DFT results

r2SCAN+rVV10 gives SiH2Cl2 on a β-Si3N4(10-10) substrate with NH2 and NH areal densities of 4.5 and 4.5 nm⁻², respectively (coverage 0.76 per nm², intact) a shortest Si-N bond length between adsorbate and surface of 2.02 Å, a largest change in silicon-chlorine bond length on adsorption of 0.266 Å and a largest change in silicon-hydrogen bond length on adsorption of -0.020 Å.